* Ca₂Pd₅PtAl₄ [Cmmm, No. 65]: PBEsol (remark: doubtful: the cell and its end members may not have kept one structure) ΔE_mix vs. P6/mmm CaPt₃Al₂ and P6/mmm CaPd₃Al₂ -4.448 meV atom⁻¹